AgCuAl(100) surface (Imm2, #44), t$_{film}$ = 4.5 Å
functional: GGA-PBEsol
specific surface energy: 1.51 J/m2

AuAg$_{6}$(11$\bar{2}$0) surface (R$\bar{3}$, #148), t$_{film}$ = 3.8 Å
functional: EAM (force field)
specific surface energy: 1.17 J/m2

Mn(111) surface (Fm$\bar{3}$m, #225), t$_{film}$ = 14.0 Å
functional: PET-MAD-S 1.6 (machine-learned potential)
specific surface energy: 2.98 J/m2

TiNbGe$_{2}$(010) surface (Cmmm, #65), t$_{film}$ = 7.0 Å
functional: GGA-PBEsol
specific surface energy: 1.32 J/m2

MgCd$_{3}$O$_{4}$(010) surface (Amm2, #38), t$_{film}$ = 8.7 Å
functional: GGA-PBEsol
specific surface energy: 2.04 J/m2

wurtzite AgBr(11$\bar{2}$0) surface, t$_{film}$ = 17.4 Å
functional: r2SCAN meta-GGA
remark: doubtful: it includes the strain energy of another functional's geometry
specific surface energy: 0.09 J/m2

TiNiGe(010) surface (Pnma, #62), t$_{film}$ = 7.4 Å
functional: GGA-PBEsol
specific surface energy: 2.46 J/m2

Hf$_{2}$V$_{2}$CN$_{3}$(010) surface (C2/m, #12), t$_{film}$ = 6.1 Å
functional: r2SCAN meta-GGA
remark: doubtful: it includes the strain energy of another functional's geometry
specific surface energy: 2.79 J/m2

Cu2Sb-type MnAlGe(100) surface, t$_{film}$ = 7.7 Å
functional: DFT-LDA
remark: doubtful: it includes the strain energy of another functional's geometry
specific surface energy: 1.74 J/m2

Hf$_{2}$CN(11$\bar{2}$0) surface (R$\bar{3}$m, #166), t$_{film}$ = 6.4 Å
functional: GGA-PBEsol
specific surface energy: 3.53 J/m2

hexagonal Ag$_{2}$O(10$\bar{1}$0) surface (P$\bar{3}$m1, #164), t$_{film}$ = 11.1 Å
functional: MACE-MPA-0 (machine-learned potential)
specific surface energy: 0.80 J/m2

Pd$_{2}$GeSi(100) surface (Pmn2$_{1}$, #31), t$_{film}$ = 5.1 Å
functional: GGA-PBE
remark: doubtful: it includes the strain energy of another functional's geometry
specific surface energy: 1.25 J/m2